First-principles data

HfO<sub>2</sub>/SiO<sub>2</sub>/Si(001) stack (model 2), Si dangling bond (backed by two Si and one O) with added F (charge 0; 0.1 Å into the amorphous SiO2 from the Si/SiO2 interface at the channel's upper face; nearest its centre are F at 0.8 Å, Si at 0.8 Å and O at 2.0 Å) in a stack / PBEsol on HSE06 geometries (remark: atoms' shifts narrowly missed their lab check; one small model of the interface) / defect-induced Si 2p BE shift in the initial-state approximation (one atom, 0.8 Å from the defect center) 0.62 eV / defect-induced O 1s BE shift in the initial-state approximation (one atom, 2.0 Å from the defect center) 0.11 eV / defect-induced Si 2p core-level binding energy shift (initial-state approximation, mean of 2 atoms at 2.7 Å from the defect centre) 0.00 eV / defect-induced O 1s BE shift in the initial-state approximation (one atom, 3.6 Å from the defect center) 0.00 eV / defect-induced Si 2p BE shift in the initial-state approximation (one atom, 3.6 Å from the defect center) 0.06 eV / defect-induced Si 2p BE shift in the initial-state approximation (one atom, 3.8 Å from the defect center) 0.02 eV